Relaxed structures from a DFT study of Au on Al's site at the Al core of the 90° Shockley partial in AlSb (F-43m)

They can include metastable forms and reference structures, such as a clean host or a free molecule. Learned potentials proposed many of the starting structures, and made any amorphous part.

The defect in the dipole's cell (Al287AuSb288, charge +2), relaxed in r2SCAN:
576
Lattice="21.3824 -21.4636 0.0156 23.9224 21.4636 -0.0279 0 0 17.4789" pbc="T T T"
Sb 17.079 -14.758 0.011
Al 19.606 -13.859 0.012
Sb 11.961 -11.199 0.025
Sb 19.567 -11.178 0.009
Al 22.092 -10.282 0.007
Sb 22.127 -7.603 0.006
Sb 29.622 -7.585 0.002
Al 24.649 -6.696 0.003
Al 32.139 -6.736 0.024
Al 9.443 -6.628 0.018
Sb 32.201 -4.061 0.022
Sb 24.774 -4.017 -0.001
Sb 9.437 -3.909 0.023
Al 4.24 -3.115 0.013
Al 27.3 -3.104 -0.006
Sb 3.956 -0.432 0.036
Sb 22.986 3.121 -0.009
Sb 38.599 3.079 0.011
Sb 8.304 3.207 0.008
Al 17.995 4.001 -0.005
Al 25.534 4.043 -0.006
Al 41.126 4.028 -0.011
Sb 33.321 6.64 0.035
Sb 18.137 6.673 0.003
Sb 25.674 6.719 -0.001
Al 13.225 7.643 -0.011
Al 20.653 7.581 -0.001
Al 28.218 7.609 0.005
Al 35.87 7.556 0.003
Sb 13.223 10.286 -0.003
Sb 20.713 10.256 0.005
Sb 28.28 10.297 0.001
Al 15.73 11.137 0.032
Al 23.222 11.177 -0.004
Al 30.819 11.195 0.015
Sb 23.209 13.858 -0.008
Sb 30.831 13.898 0
Al 18.202 14.676 -0.009
Al 25.724 14.763 -0.011
Sb 25.639 17.446 -0.022
Al 20.574 18.311 -0.021
Al 8.981 0.618 0.055
Al 33.295 3.937 0.089
Sb 15.707 13.793 0.077
Al 34.727 -3.273 0.216
Sb 35.263 -0.664 0.739
Sb 37.915 -0.667 1.928
Sb 13.363 -3.992 2.112
Sb 31.332 -0.495 2.127
Sb 16.259 -0.444 2.122
Al 18.844 0.444 2.146
Al 26.433 0.471 2.101
Al 42.851 0.471 2.133
Al 11.926 0.696 2.083
Sb 24.01 21.005 2.13
Sb 18.513 -18.331 2.186
Al 21.025 -17.424 2.188
Sb 20.885 -14.753 2.19
Sb 28.361 -14.684 2.181
Al 15.759 -13.909 2.197
Al 23.393 -13.853 2.19
Sb 15.755 -11.207 2.192
Sb 23.348 -11.179 2.187
Sb 30.82 -11.11 2.188
Al 10.694 -10.265 2.211
Al 18.293 -10.294 2.195
Al 25.853 -10.268 2.188
Al 33.351 -10.331 2.192
Sb 33.345 -7.688 2.191
Sb 18.334 -7.603 2.197
Sb 25.881 -7.596 2.185
Sb 10.716 -7.55 2.206
Al 13.277 -6.684 2.155
Al 20.875 -6.709 2.19
Al 28.39 -6.701 2.184
Sb 5.566 -3.973 2.205
Sb 20.998 -4.027 2.19
Sb 28.488 -4.027 2.179
Al 38.277 -3.308 2.189
Al 31.003 -3.169 2.201
Al 15.951 -3.119 2.166
Al 23.541 -3.114 2.177
Al 8.106 -3.032 2.224
Sb 23.862 -0.445 2.154
Al 5.233 0.494 2.215
Sb 4.622 3.124 2.187
Sb 19.218 3.102 2.173
Sb 26.806 3.132 2.165
Sb 11.815 3.317 2.191
Al 37.189 3.88 2.194
Al 21.75 4.019 2.172
Al 29.394 3.997 2.177
Al 7.053 4.128 2.182
Al 14.353 4.104 2.193
Sb 37.136 6.597 2.179
Sb 21.897 6.693 2.181
Sb 29.491 6.685 2.182
Sb 14.42 6.756 2.19
Al 32.051 7.549 2.228
Al 16.939 7.589 2.194
Al 24.419 7.612 2.181
Al 9.449 7.717 2.167
Sb 16.968 10.249 2.209
Sb 24.484 10.293 2.182
Sb 32.089 10.258 2.199
Al 19.469 11.151 2.189
Al 27.01 11.198 2.182
Sb 19.444 13.822 2.188
Sb 27.01 13.885 2.176
Al 21.939 14.738 2.176
Al 29.541 14.796 2.182
Sb 21.835 17.414 2.162
Al 24.328 18.328 2.155
Al 35.843 -6.848 2.303
Sb 7.923 -0.328 2.349
Sb 34.533 3.032 2.323
Sb 35.808 -4.199 2.43
Al 33.786 0.455 2.656
Al 38.942 0.45 4.228
Al 12.13 -3.127 4.323
Sb 3.863 -0.454 4.322
Sb 12.743 -0.503 4.255
Sb 41.541 -0.463 4.262
Sb 27.557 -0.443 4.326
Al 1.314 0.463 4.325
Al 22.612 0.456 4.349
Al 30.073 0.464 4.253
Al 25.54 4.03 4.349
Al 41.125 4.016 4.338
Sb 10.694 6.872 4.343
Sb 25.602 17.425 4.343
Al 20.576 18.331 4.339
Sb 22.268 -18.341 4.375
Al 24.757 -17.425 4.389
Sb 17.078 -14.771 4.374
Sb 24.631 -14.757 4.379
Al 19.606 -13.869 4.374
Al 27.117 -13.838 4.383
Sb 11.962 -11.21 4.388
Sb 19.571 -11.189 4.373
Sb 27.073 -11.177 4.376
Al 14.495 -10.276 4.377
Al 22.093 -10.288 4.372
Al 29.568 -10.282 4.377
Sb 14.524 -7.571 4.368
Sb 22.13 -7.609 4.369
Sb 29.571 -7.636 4.374
Al 32.098 -6.877 4.376
Al 17.075 -6.679 4.38
Al 24.647 -6.697 4.367
Al 9.453 -6.596 4.396
Sb 32.094 -4.245 4.363
Sb 39.509 -4.101 4.4
Sb 17.172 -3.982 4.392
Sb 24.766 -4.021 4.36
Sb 9.471 -3.862 4.406
Al 4.188 -3.131 4.37
Al 19.75 -3.117 4.373
Al 27.287 -3.114 4.358
Sb 20.02 -0.444 4.382
Al 15.245 0.458 4.409
Sb 15.528 3.124 4.355
Sb 22.99 3.119 4.353
Sb 30.646 3.094 4.389
Sb 38.578 3.104 4.357
Sb 8.206 3.288 4.395
Al 18.04 4.016 4.372
Al 10.656 4.242 4.415
Sb 33.315 6.628 4.441
Sb 18.154 6.685 4.378
Sb 25.679 6.71 4.358
Al 35.87 7.541 4.373
Al 20.665 7.584 4.368
Al 28.221 7.604 4.361
Al 13.212 7.66 4.376
Sb 13.214 10.305 4.375
Sb 20.714 10.255 4.368
Sb 28.284 10.294 4.362
Al 15.736 11.116 4.402
Al 23.22 11.171 4.366
Al 30.823 11.2 4.375
Sb 15.726 13.764 4.445
Sb 23.197 13.848 4.36
Sb 30.84 13.906 4.365
Al 18.202 14.693 4.382
Al 25.708 14.748 4.356
Al 33.281 3.923 4.509
Al 34.518 -3.297 4.607
Al 8.845 0.718 4.726
Sb 34.006 -0.679 5.146
Al 11.129 0.71 5.941
Sb 31.341 -0.661 6.305
Sb 18.351 -7.599 6.55
Sb 21.013 -4.026 6.546
Al 30.958 -3.291 6.535
Al 23.551 -3.113 6.547
Sb 37.929 -0.512 6.467
Sb 23.849 -0.443 6.538
Al 26.394 0.486 6.526
Al 42.823 0.455 6.456
Sb 26.779 3.143 6.547
Sb 11.899 3.217 6.5
Al 21.769 4.013 6.545
Al 29.352 4.025 6.547
Al 14.391 4.076 6.549
Sb 14.431 6.734 6.543
Al 24.423 7.596 6.547
Al 9.453 7.687 6.541
Sb 24.475 10.274 6.549
Al 26.998 11.165 6.548
Sb 26.973 13.846 6.542
Al 21.941 14.746 6.544
Al 29.495 14.738 6.543
Sb 21.833 17.425 6.529
Al 24.326 18.335 6.527
Sb 24.016 21.015 6.491
Sb 18.479 -18.346 6.557
Al 20.996 -17.44 6.562
Sb 20.868 -14.766 6.564
Sb 28.35 -14.692 6.585
Al 15.807 -13.869 6.564
Al 23.377 -13.864 6.566
Sb 15.781 -11.183 6.554
Sb 23.334 -11.189 6.561
Sb 30.821 -11.129 6.561
Al 10.694 -10.275 6.573
Al 18.313 -10.283 6.557
Al 25.836 -10.278 6.559
Al 33.343 -10.312 6.577
Sb 33.342 -7.663 6.584
Sb 10.711 -7.563 6.574
Sb 25.861 -7.61 6.556
Al 35.852 -6.841 6.639
Al 13.262 -6.656 6.566
Al 20.888 -6.705 6.552
Al 28.368 -6.73 6.558
Sb 28.438 -4.07 6.553
Sb 5.475 -4.048 6.556
Sb 13.321 -3.947 6.578
Al 38.244 -3.193 6.564
Al 7.981 -3.093 6.564
Al 15.921 -3.062 6.597
Sb 7.376 -0.467 6.614
Al 18.793 0.447 6.608
Al 4.899 0.452 6.589
Sb 4.584 3.124 6.567
Sb 19.244 3.102 6.556
Al 37.288 4.001 6.579
Al 7.03 4.115 6.597
Sb 21.903 6.69 6.551
Sb 29.474 6.704 6.556
Sb 37.197 6.683 6.554
Al 16.941 7.593 6.567
Al 32.031 7.576 6.596
Sb 16.971 10.252 6.586
Sb 32.079 10.273 6.567
Al 19.476 11.14 6.556
Sb 19.457 13.804 6.553
Sb 35.824 -4.19 6.716
Sb 34.742 3.08 6.698
Sb 16.185 -0.382 6.75
Al 35.49 0.499 7.017
Sb 11.086 -0.473 8.343
Al 11.796 -3.069 8.644
Sb 27.725 -0.438 8.647
Al 39.189 0.439 8.6
Al 30.329 0.461 8.606
Sb 19.57 -11.183 8.746
Sb 27.088 -11.136 8.747
Al 14.502 -10.3 8.741
Al 22.092 -10.282 8.746
Al 29.589 -10.234 8.737
Sb 14.548 -7.607 8.721
Sb 22.129 -7.602 8.741
Sb 29.62 -7.575 8.743
Al 17.095 -6.711 8.739
Al 24.648 -6.692 8.741
Sb 39.502 -4.127 8.723
Sb 17.215 -4.028 8.733
Sb 24.774 -4.011 8.734
Al 19.778 -3.134 8.738
Al 27.298 -3.099 8.733
Sb 20.091 -0.467 8.747
Sb 41.706 -0.469 8.686
Al 22.633 0.459 8.725
Sb 8.298 3.117 8.712
Sb 22.989 3.121 8.74
Sb 30.677 3.114 8.706
Sb 15.618 3.259 8.747
Al 25.533 4.035 8.737
Al 41.127 4.021 8.733
Al 10.719 4.149 8.68
Al 18.11 4.083 8.744
Sb 18.192 6.737 8.749
Sb 25.668 6.709 8.74
Sb 10.7 6.796 8.699
Al 35.87 7.55 8.739
Al 13.21 7.63 8.724
Al 20.694 7.616 8.74
Al 28.208 7.589 8.745
Sb 13.215 10.276 8.73
Sb 20.727 10.282 8.745
Sb 28.259 10.27 8.74
Al 23.231 11.184 8.735
Sb 30.773 13.839 8.736
Sb 23.199 13.859 8.732
Al 18.202 14.676 8.731
Al 25.71 14.752 8.729
Sb 25.6 17.429 8.719
Al 20.578 18.312 8.721
Sb 22.251 -18.346 8.755
Al 24.738 -17.428 8.761
Sb 17.08 -14.765 8.754
Sb 24.632 -14.752 8.754
Al 19.607 -13.864 8.752
Al 27.111 -13.798 8.754
Sb 11.961 -11.206 8.76
Al 9.373 -6.708 8.756
Al 32.14 -6.735 8.76
Sb 32.203 -4.06 8.759
Sb 9.286 -4.026 8.751
Al 4.188 -3.133 8.753
Sb 3.822 -0.461 8.834
Al 8.619 0.425 8.774
Al 1.266 0.451 8.765
Sb 38.6 3.075 8.752
Al 33.294 3.935 8.826
Sb 33.319 6.637 8.773
Al 15.725 11.133 8.77
Al 30.794 11.152 8.755
Sb 15.706 13.791 8.815
Al 34.73 -3.272 8.954
Al 15.025 0.678 9.02
Sb 35.27 -0.663 9.477
Al 12.651 0.714 10.098
Sb 37.921 -0.667 10.669
Sb 13.318 -3.93 10.774
Al 26.446 0.472 10.841
Sb 11.925 3.217 10.83
Sb 18.505 -18.334 10.939
Al 21.015 -17.426 10.944
Sb 20.88 -14.754 10.937
Sb 28.367 -14.715 10.913
Al 15.759 -13.914 10.938
Al 23.387 -13.852 10.937
Sb 15.756 -11.213 10.932
Sb 23.346 -11.177 10.93
Sb 30.821 -11.128 10.909
Al 10.696 -10.273 10.947
Al 18.296 -10.304 10.931
Al 25.849 -10.261 10.933
Al 33.348 -10.333 10.924
Sb 33.344 -7.69 10.927
Sb 10.716 -7.562 10.93
Sb 18.342 -7.616 10.929
Sb 25.88 -7.59 10.926
Al 20.88 -6.715 10.928
Al 28.389 -6.696 10.925
Al 13.266 -6.642 10.864
Sb 5.507 -4.013 10.941
Sb 21.011 -4.033 10.926
Sb 28.488 -4.022 10.918
Al 38.279 -3.309 10.931
Al 31.004 -3.168 10.938
Al 15.948 -3.097 10.895
Al 23.55 -3.113 10.918
Sb 31.329 -0.494 10.861
Sb 23.883 -0.445 10.893
Al 42.844 0.469 10.903
Sb 4.618 3.118 10.92
Sb 19.247 3.108 10.938
Sb 26.808 3.133 10.911
Al 37.188 3.878 10.934
Al 21.766 4.021 10.931
Al 29.395 3.995 10.919
Al 7.069 4.087 10.857
Al 14.37 4.184 10.887
Sb 37.134 6.596 10.919
Sb 21.905 6.695 10.927
Sb 29.49 6.682 10.924
Sb 14.445 6.819 10.927
Al 16.961 7.622 10.932
Al 24.422 7.609 10.926
Al 9.455 7.694 10.861
Sb 16.98 10.275 10.95
Sb 24.478 10.287 10.924
Sb 32.087 10.251 10.939
Al 19.479 11.166 10.931
Al 27.001 11.183 10.924
Sb 19.448 13.833 10.931
Sb 26.987 13.866 10.917
Al 21.942 14.743 10.921
Al 29.512 14.764 10.921
Sb 21.834 17.417 10.91
Al 24.326 18.328 10.91
Sb 24.001 21.003 10.933
Al 35.843 -6.849 11.042
Al 8.032 -3.086 10.967
Sb 16.404 -0.454 10.996
Al 18.932 0.441 10.964
Al 5.132 0.469 10.996
Al 32.051 7.545 10.969
Sb 7.743 -0.401 11.132
Sb 34.531 3.033 11.062
Sb 35.809 -4.199 11.169
Al 33.785 0.454 11.391
Sb 12.428 -0.468 12.58
Al 12.092 -3.1 13.003
Sb 41.527 -0.464 13.019
Al 30.078 0.464 12.994
Al 38.932 0.45 12.974
Al 10.744 4.232 13.015
Sb 10.71 6.867 13.031
Sb 22.287 -18.338 13.126
Al 24.779 -17.425 13.123
Sb 17.075 -14.77 13.118
Sb 24.641 -14.757 13.12
Al 19.603 -13.868 13.118
Al 27.131 -13.847 13.108
Sb 11.961 -11.208 13.129
Sb 19.57 -11.19 13.115
Sb 27.079 -11.183 13.111
Al 14.49 -10.265 13.105
Al 22.092 -10.289 13.114
Al 29.576 -10.293 13.103
Sb 14.518 -7.556 13.078
Sb 22.131 -7.611 13.11
Sb 29.573 -7.644 13.108
Al 32.099 -6.879 13.114
Al 17.082 -6.7 13.108
Al 24.648 -6.696 13.109
Al 9.451 -6.627 13.119
Sb 32.093 -4.246 13.101
Sb 39.508 -4.1 13.145
Sb 17.185 -4.015 13.098
Sb 24.77 -4.021 13.102
Sb 9.469 -3.91 13.106
Al 4.205 -3.132 13.13
Al 19.763 -3.131 13.106
Al 27.29 -3.113 13.101
Sb 27.565 -0.443 13.069
Al 1.339 0.467 13.123
Al 15.008 0.455 13.091
Al 22.68 0.455 13.111
Sb 15.463 3.117 13.07
Sb 23.002 3.121 13.112
Sb 30.649 3.094 13.131
Sb 38.574 3.105 13.101
Sb 8.299 3.267 13.056
Al 17.991 3.999 13.105
Al 25.547 4.033 13.1
Al 41.12 4.017 13.086
Sb 18.142 6.675 13.117
Sb 25.681 6.713 13.106
Al 35.87 7.543 13.113
Al 20.655 7.579 13.108
Al 28.223 7.604 13.105
Al 13.215 7.685 13.104
Sb 13.214 10.325 13.115
Sb 20.713 10.252 13.11
Sb 28.282 10.293 13.105
Al 15.738 11.125 13.143
Al 23.219 11.171 13.11
Al 30.82 11.193 13.115
Sb 23.201 13.849 13.105
Sb 30.835 13.897 13.1
Al 18.204 14.696 13.126
Al 25.713 14.751 13.103
Sb 25.613 17.429 13.095
Al 20.575 18.332 13.088
Sb 3.903 -0.452 13.166
Sb 20.121 -0.466 13.152
Al 9.068 0.719 13.235
Al 33.282 3.925 13.25
Sb 33.315 6.63 13.183
Sb 15.727 13.77 13.187
Al 34.517 -3.298 13.345
Sb 34.003 -0.679 13.882
Au 11.216 0.797 14.559
Sb 31.341 -0.664 15.046
Sb 37.915 -0.513 15.207
Al 42.819 0.46 15.206
Sb 11.774 3.33 15.248
Al 14.296 4.079 15.244
Al 9.482 7.681 15.246
Sb 18.488 -18.34 15.299
Al 21.008 -17.435 15.304
Sb 20.872 -14.761 15.306
Sb 28.385 -14.701 15.302
Al 15.802 -13.86 15.302
Al 23.383 -13.863 15.304
Sb 15.774 -11.173 15.288
Sb 23.337 -11.188 15.302
Sb 30.831 -11.134 15.29
Al 10.698 -10.268 15.316
Al 18.311 -10.285 15.297
Al 25.842 -10.281 15.293
Al 33.347 -10.306 15.32
Sb 33.341 -7.659 15.326
Sb 10.721 -7.553 15.309
Sb 18.35 -7.604 15.289
Sb 25.863 -7.613 15.295
Al 20.888 -6.712 15.293
Al 28.372 -6.738 15.295
Al 13.269 -6.645 15.279
Sb 28.44 -4.077 15.293
Sb 5.558 -3.996 15.303
Sb 21.015 -4.036 15.286
Sb 13.324 -3.937 15.26
Al 30.958 -3.294 15.275
Al 38.239 -3.193 15.305
Al 8.105 -3.087 15.299
Al 15.927 -3.12 15.29
Al 23.556 -3.118 15.29
Sb 23.886 -0.451 15.299
Sb 16.189 -0.442 15.311
Al 18.809 0.444 15.301
Al 5.167 0.494 15.324
Al 26.419 0.486 15.278
Sb 4.657 3.136 15.29
Sb 19.205 3.1 15.291
Sb 26.79 3.145 15.292
Al 21.746 4.014 15.289
Al 29.36 4.029 15.291
Al 37.283 4.004 15.32
Al 7.112 4.106 15.275
Sb 14.414 6.738 15.277
Sb 21.895 6.69 15.293
Sb 29.479 6.709 15.299
Sb 37.194 6.687 15.296
Al 16.925 7.588 15.3
Al 24.42 7.604 15.29
Al 32.035 7.583 15.339
Sb 16.968 10.248 15.327
Sb 24.483 10.284 15.292
Sb 32.084 10.282 15.309
Al 19.473 11.136 15.296
Al 27.01 11.186 15.291
Sb 19.458 13.801 15.295
Sb 27.006 13.873 15.285
Al 21.942 14.746 15.287
Al 29.537 14.776 15.287
Sb 21.84 17.425 15.274
Al 24.335 18.337 15.276
Sb 24.012 21.014 15.253
Al 35.851 -6.839 15.38
Sb 7.818 -0.394 15.355
Sb 34.74 3.081 15.439
Sb 35.819 -4.189 15.457
Al 35.481 0.499 15.758
Sb 12.052 -0.32 17.146
Al 39.175 0.442 17.337
Sb 41.686 -0.472 17.419
Sb 27.735 -0.444 17.398
Al 30.336 0.459 17.35
Sb 30.681 3.114 17.448
Al 10.701 4.264 17.445
Sb 22.289 -18.339 17.482
Al 24.782 -17.425 17.487
Sb 24.649 -14.751 17.485
Al 27.13 -13.805 17.475
Sb 27.096 -11.142 17.478
Al 14.501 -10.29 17.478
Al 29.599 -10.247 17.473
Sb 14.542 -7.595 17.453
Al 17.093 -6.712 17.476
Sb 39.499 -4.127 17.462
Sb 17.207 -4.03 17.464
Al 19.772 -3.14 17.47
Al 12.02 -3.027 17.453
Sb 20.076 -0.471 17.459
Al 1.346 0.464 17.471
Al 14.919 0.524 17.456
Al 22.626 0.459 17.457
Sb 15.444 3.152 17.453
Sb 10.699 6.885 17.467
